GGA-PBEsol predicts that CsCl-type NiMn ([001] axis strained by +2%, remaining dimensions unchanged) has a mean NN distance of 2.502 Å, a shortest bond length from Mn to its first coordination sphere of 2.502 Å and a distance from Mn to its farthest first-shell neighbor of 2.502 Å. r²SCAN predicts that La2Mo2C3 (C2/m, no. 12) ((100) biaxial strain, ε∥ = +3%, ε⊥ = 0) has a mean NN distance of 2.247 Å, a shortest bond length from La to its first coordination sphere of 2.613 Å and a distance from La to its farthest first-shell neighbor of 2.860 Å. r²SCAN predicts that SbGaN2 (P-3m1) (on the lattice of AlGaN2) has a mean NN distance of 2.012 Å and an average of the 6 shortest interatomic distances from the Sb site of 2.179 Å. GGA-PBEsol gives Mn2CoMg (F-43m) (on the lattice of Mn2CoAl) (remark: doubtful) a mean NN distance of 2.445 Å and an average of the 8 shortest interatomic distances from the Mg site of 2.445 Å. r²SCAN gives CrRuIrGa (R3m, no. 160) ([1-100] axis strained by +2%, remaining dimensions unchanged) a mean NN distance of 2.592 Å, a shortest bond length from Ru to its first coordination sphere of 2.592 Å and a distance from Ru to its farthest first-shell neighbor of 2.647 Å. r²SCAN predicts that Mo4Cu3 (Fmmm, no. 69) (at the lattice parameters of Mo4Ag3) has a mean NN distance of 2.660 Å and an average of the 14 shortest interatomic distances from the Cu site of 2.944 Å. r²SCAN predicts that anti-K2NiF4-type K4OBr2 ([110] axis strained by +3%, remaining dimensions unchanged) has a mean NN distance of 2.795 Å, a shortest bond length from Br to its first coordination sphere of 3.344 Å and a distance from Br to its farthest first-shell neighbor of 3.753 Å. r²SCAN predicts that CuB2GeO6 (R-3, no. 148) (at the lattice parameters of CdB2GeO6) has a mean NN distance of 1.534 Å and an average of the 6 shortest interatomic distances from the Cu site of 2.250 Å. r²SCAN predicts that CaZrWO6 (P312) (remark: doubtful: two programs disagree under PBEsol) has a mean NN distance of 2.001 Å and an average of the 6 shortest interatomic distances from the W site of 1.930 Å. r²SCAN gives Ca2Ir3As4 (P4mm, no. 99) (at the lattice parameters of Ca2Co3As4) a mean NN distance of 2.537 Å and a d_avg (Ir site to first-shell neighbours) of 2.438 Å. r²SCAN gives V2Ta4C3N3 (P3m1, no. 156) (at the lattice parameters of V2W4C3N3) a mean NN distance of 2.136 Å and an average of the 6 shortest interatomic distances from the Ta site of 2.192 Å. HSE gives La2S2HF (P-6m2) (on the lattice of La2Se2HF) a mean NN distance of 2.647 Å and an average of the 12 shortest interatomic distances from the S site of 3.150 Å.